According to r²SCAN+rVV10, Cs3LiNp3S8 (No. 166) has an enthalpy of formation of -1.73 eV/atom.
At the DFT-r2SCAN level, AuSc4Se3 (No. 13) shows an enthalpy of formation of -1.55 eV/atom.